Crystal  Space group  System  Functional  Result
TiCrO4  Cmmm  -  PBEsol  E_form -2.52 eV/atom
WMo6  C2/m  (110) surface, 8.7 Å film  PBE  specific surface energy 3.02 J/m2